Computed values

| crystal | system | method | remark | smallest bond length d(Pt–C) [Å] | longest Pt–C bond [Å] | shortest Pt–Ru bond length to the surface [Å] | longest Pt–Ru bond length to the surface [Å] | height above the topmost non-hydrogen atom of the adsorbate-free surface [Å] |
|---|---|---|---|---|---|---|---|---|
| (2×2)-O/Ru(0001) (0.25 ML, hcp hollow) | Pt atom (bonded to 4 C, and to 3 Ru of the surface) of intact adsorbed Pt(MeCp)Me3, areal coverage of 0.99 per square nanometer | r2SCAN+rVV10 | partly dissociated, with a bond stretched by over 18% | 2.12 | 2.22 | 2.58 | 2.75 | 1.1 |